Computed values

1. monoclinic zirconium(IV) oxide (space group P2_1/c), F–F defect pair (F_{i}–F_{O}), charge -1, spin 1/2, on the O site with 3 Zr at a mean 2.09 Å, about C1 symmetry, nucleus: Zr with 7 O at 2.07 to 2.32 Å, 3.37 Å from the atom with the most spin: DFT-HSE06 (remark: hardly checked against measurements for such a metal; much of the isotropic part may be the PAW potential's error; the isotropic part is numerically unsure by about 3 MHz; the orbital term is left out, and may be large; the isotropic part lacks core polarization) ⁹¹Zr Fermi contact term A_iso 15.9 MHz
2. hafnium zirconate (space group Pc), Y dopant on a Zr site (Y_{Zr}), polar orthorhombic phase, Hf and Zr in alternate (001) planes, charge +1, spin 1, about C1 symmetry, nucleus: Zr with 7 O at 2.08 to 2.19 Å, 2.13 Å from the atom with the most spin: DD-PBE0 on HSE06 geometries (remark: a lower, rearranged state exists; the isotropic part is numerically unsure by about 3 MHz; the isotropic part lacks core polarization) ⁹¹Zr Fermi contact term A_iso 7.64 MHz